First-principles data

When the (010) surface of LiLa2RuO6 (space group P21/c) (11.6 Å film) is calculated with GGA-PBE (remark: not the ground state), the electron affinity (EA) is 4.55 eV.